{"formula": "Rh4TiZn3", "sg": "P4/mmm, #123", "xc": "DFT-r2SCAN", "imaginary part of the dielectric constant due to interband transitions at 3 eV": 22, "imaginary part of the dielectric constant due to interband transitions at 5 eV": 7.8}
{"formula": "CdGdPd", "sg": "P-62m, #189", "xc": "DFT-r2SCAN", "remark": "metallic, and in good metals electrons carry most of the heat", "bulk modulus divided by modulus of rigidity": 3.29, "longitudinal elastic wave velocity (vl) [km/s]": 3.60, "S-wave velocity VS [km/s]": 1.67, "Debye sound velocity vD [km/s]": 1.88, "Debye temperature [K]": 200, "lower limit of lattice thermal conductivity [W/m·K]": 0.49}
{"formula": "MnNi2O6Sb", "sg": "P1, #1", "xc": "r²SCAN+U", "elastic tensor component C11 [GPa]": 324, "elastic tensor component C12 [GPa]": 145, "elastic tensor component C13 [GPa]": 134, "elastic tensor component C22 [GPa]": 294, "elastic tensor component C23 [GPa]": 125, "elastic tensor component C33 [GPa]": 289}
{"formula": "Ba3Ti2O7", "sg": "I4/mmm", "xc": "DFT-r2SCAN", "ρ [g cm⁻³]": 6.01}
{"formula": "AsLa4P2Te", "sg": "P2/m, #10", "xc": "r²SCAN+rVV10", "imaginary part of the dielectric constant due to interband transitions at 0.5 eV": 2.9, "imaginary part of the dielectric constant due to interband transitions at 0.75 eV": 0.57, "imaginary part of the dielectric constant due to interband transitions at 1 eV": 0.34, "imaginary part of the dielectric constant due to interband transitions at 1.25 eV": 0.92, "imaginary part of the dielectric constant due to interband transitions at 1.5 eV": 2.3, "imaginary part of the dielectric constant due to interband transitions at 2 eV": 6.0}
{"formula": "BaCuMnTe3", "sg": "Cmcm, #63", "xc": "r²SCAN+rVV10", "5p orbital population per Ba atom (occupied states)": 6.0, "occupied Ba 5p band center relative to the Fermi level [eV]": -13.54, "3d orbital population per Cu atom (occupied states)": 9.8, "occupied Cu 3d band center relative to the Fermi level [eV]": -2.44, "3d orbital population per Mn atom (occupied states)": 5.4, "occupied Mn 3d band center relative to the Fermi level [eV]": -3.55}
{"formula": "C18H12AuS12", "sg": "P-1", "xc": "DFT-HSE06", "theoretical energy band gap [eV]": 0.00}
{"formula": "Cd2ZnSnF8", "sg": "Cmmm", "xc": "DFT-r2SCAN", "electron effective mass [m_e]": 0.83}
{"formula": "NaLi2PuBr6", "sg": "R3", "xc": "r²SCAN+rVV10 shifted to the HSE06 gap", "ordinary refractive index at 589 nm": 1.78, "n (E ∥ c, λ = 589 nm)": 1.77}
{"formula": "FeIrKO6", "sg": "C2, #5", "xc": "r²SCAN+U", "volume [Å³/atom]": 14.9}
{"formula": "Y2PtAl", "sg": "P21/m", "xc": "DFT-r2SCAN", "spectral width of the indefinite-permittivity range [eV]": 0.00, "mean imaginary dielectric constant ε₂ due to interband transitions at wavelengths of 800 to 2500 nm": 40}
{"formula": "Br5K2ORe", "sg": "I4mm, #107", "xc": "r²SCAN+rVV10", "energy separation between the two highest valence bands [eV]": 0.81}
{"formula": "Sc2Rh5GaB2", "sg": "P4/mbm", "xc": "DFT-r2SCAN", "imaginary part of the dielectric constant due to interband transitions at 3 eV": 14, "imaginary part of the dielectric constant due to interband transitions at 5 eV": 12}
{"formula": "CuGaZn3", "sg": "Cmcm, #63", "xc": "DFT-r2SCAN", "remark": "metallic, and in good metals electrons carry most of the heat", "bulk modulus divided by modulus of rigidity": 2.04, "longitudinal elastic wave velocity (vl) [km/s]": 4.46, "S-wave velocity VS [km/s]": 2.43, "Debye sound velocity vD [km/s]": 2.71, "Debye temperature [K]": 332, "lower limit of lattice thermal conductivity [W/m·K]": 0.88}
{"formula": "CaCoGe2Mn", "sg": "I-4m2, #119", "xc": "DFT-r2SCAN", "mean atoms-in-molecules (AIM) charge on Ca [e]": 1.40, "mean atoms-in-molecules (AIM) charge on Mn [e]": 0.47, "mean atoms-in-molecules (AIM) charge on Co [e]": -0.19, "mean atoms-in-molecules (AIM) charge on Ge [e]": -0.84}
{"formula": "AgCoTe4", "sg": "C2/m, #12", "xc": "r²SCAN+rVV10", "volume-normalised absorption cross-section of a small spherical particle in water over 400–700 nm [μm²/μm³]": 15, "volume-normalised absorption cross-section of a small spherical particle in water over 700–1350 nm [μm²/μm³]": 3.6}